Calculated properties

HCl-covered Si(100), 6.8 molecules/nm² adsorbed on the clean p(2×2) buckled-dimer reconstruction, removal of one surface atom as SiCl4(g), surface unit cell of 1.18 nm² by r2SCAN+rVV10 (remark: not checked against measurements; a rebuilt layer, which a real surface needn't reach; an upper bound) → ΔE_removal at the most favorable site found, with any ligands drawn from the surface 2.67 eV
Cl/Cu(111) with 18.2 Cl atoms nm⁻² adsorbed on the originally clean surface, removal of one surface atom as Cu(g), surface unit cell of 0.66 nm² by r2SCAN+rVV10 (remark: not checked against measurements; a rebuilt layer, which a real surface needn't reach; an upper bound; r2SCAN+rVV10's magnetism here may be an artefact) → ΔE_removal at the most favorable site found, with any ligands drawn from the surface 3.98 eV
rearranged bare β-Ga2O3(010) after HBr adsorption to a coverage of 10.2 nm⁻², removal of one surface atom as H2O(g), surface unit cell of 1.37 nm² by RPBE//r2SCAN+rVV10 (remark: not checked against measurements; a rebuilt layer, which a real surface needn't reach; an upper bound) → ΔE_removal at the most favorable site found, with any ligands drawn from the surface 0.58 eV
N/Mo(110) with 10.7 N atoms nm⁻² adsorbed on the originally clean surface, removal of one surface atom as Mo(g), surface unit cell of 0.84 nm² by r2SCAN+rVV10 (remark: not checked against measurements; a rebuilt layer, which a real surface needn't reach; an upper bound) → ΔE_removal at the most favorable site found, with any ligands drawn from the surface 5.84 eV
initially bare Si0.5Ge0.5(100), with buckled dimers (p(2×2)), after adsorbing 3.3 F per nm², removal of one surface atom as SiF(g), surface unit cell of 1.23 nm² by HSE06//r2SCAN+rVV10 (remark: not checked against measurements; an upper bound; one random arrangement of the alloy) → ΔE_removal at the most favorable site found, with any ligands drawn from the surface 4.60 eV
initially bare Ge(100), with buckled dimers (p(2×2)), after adsorbing 6.3 Br per nm², removal of one surface atom as GeBr2(g), 1.28 nm² cell by r2SCAN+rVV10 (remark: not checked against measurements; an upper bound) → ΔE_removal at the most favorable site found, with any ligands drawn from the surface 3.82 eV
bixbyite-type In2O3(111) with 6.8 HBr per nm² adsorbed on the clean surface, removal of one surface atom as H2O(g), surface unit cell of 1.78 nm² by rev-vdW-DF2//r2SCAN+rVV10 (remark: not checked against measurements; a rebuilt layer, which a real surface needn't reach; an upper bound) → ΔE_removal at the most favorable site found, with any ligands drawn from the surface 0.41 eV
4H-SiC(0001), with one H on each top Si atom, after replacing 6.1 H per nm² by F, removal of one surface atom as SiF4(g), 0.98 nm² cell by r2SCAN+rVV10 (remark: not checked against measurements; an upper bound; on the hexagonally stacked one of this polytype's two terraces) → ΔE_removal at the most favorable site found, with any ligands drawn from the surface 9.35 eV